First-principles data

As measured, AlN (F-43m) has a band gap of 5.4 eV (zincblende, indirect). According to r2SCAN meta-GGA, AlN (F-43m) has a calculated E$_{gap}$ of 3.9 eV.
At the PET-MAD-S 1.6 (machine-learned potential) level, rhombohedral FrKCl$_{2}$ (R$\bar{3}$m) shows a formation energy of -2.2 eV per atom.
At the r2SCAN+rVV10 level, orthorhombic magnesium sesquicarbide (Pnnm) ((001) biaxial strain, ε = -2.4%) shows an elastic strain energy of 9.490 meV atom⁻¹ and an avg. in-plane stress (+ = tension) of -4.958 GPa.
According to PET-OMat-S (machine-learned potential), Zr3C2As (P63/mmc) has a Hill shear modulus of 109.9 GPa, an E$_{VRH}$ of 272.1 GPa, a single-crystal elastic constant C11 of 297.5 GPa, a single-crystal elastic constant C12 of 93.69 GPa, a single-crystal elastic constant C13 of 120.3 GPa and a single-crystal elastic constant C33 of 299.5 GPa.